dititanium nitride (Ti$_2$N) (P4$_2$/mnm), vacancy-mediated Ge diffusion, occupying the Ti lattice site, associated with a missing Ti atom / r²SCAN / magnetic moment of Ge (at the transition state): 0.0 μB / relaxation volume (at the transition state): 0.8 Å³ / shortest Ge-N distance (at the transition state): 2.02 Å / shortest Ge-Ti distance (at the transition state): 2.58 Å